Simulation summary

B3LYP-D4/C-PCM run on Ti-O bond scission in Ti(OH)3-OSi(OH)3 (Ti silicate cluster model) by H2O2 in water without O-O bond cleavage, 3 further explicit waters, etchant at 1 mol/L, a path on which the metal first binds the new group (remark: this method missed its lab check; a lower path may exist; the metal has fewer neighbors than in many solids, so may react far more easily than its film; the metal may hold too few waters; ωB97M-V's barriers on metals are below measured ones; forms with a further bridge, which can be much lower, were left out) finished: Gibbs energy change at 25 °C on going from the structure at the foot of the ωB97M-V barrier to the one at its top = 39.4 kJ mol⁻¹